* Pu₂HgCsCl₈ (P2/m): DFT-HSE06 calculated band gap 0.16 eV